DFT results

| crystal | functional | remark | result |
|---|---|---|---|
| P63/mmc Ti(10-10) on Fm-3m NaBr(100) | r2SCAN+rVV10 | this method failed a lab check: work of separation | work of separation 0.556 J/m² |
| cubic SrSe(100)/zircon-type ZrSiO₄(110) | r2SCAN+rVV10 | - | work of separation 0.464 J/m²; shortest distance across 2.45 Å; interface dipole -0.740 eV |
| P-3m1 HfS2(0001) on F-43m CdSe(110) | r2SCAN+rVV10 | - | work of separation 0.221 J/m²; shortest distance across 3.32 Å; interface dipole -0.00720 eV |
| cubic SrPd₂(111)/hexagonal TaSi₂(0001) | r2SCAN+rVV10 | - | work of separation 2.55 J/m²; shortest distance across 2.40 Å; contact potential -1.33 eV |
| P6/mmm YSi2(10-11) on I41/a AgTcO4(001) | r2SCAN+rVV10 | this method failed a lab check: work of separation | work of separation 2.24 J/m² |
| cubic ScAl₃(100)/thortveitite-type Lu₂Si₂O₇(110) | r2SCAN+rVV10 | this method failed a lab check: work of separation | work of separation 0.953 J/m² |
| fcc Pd(100)/cubic CaS(100) | r2SCAN+rVV10 | this method failed a lab check: work of separation | work of separation 1.54 J/m² |
| mullite-type Bi₂Al₄O₉(100)/tetragonal CuInS₂(110), coincidence cell 2 | r2SCAN+rVV10 | - | work of separation 0.716 J/m²; shortest distance across 1.84 Å; interface dipole -1.68 eV |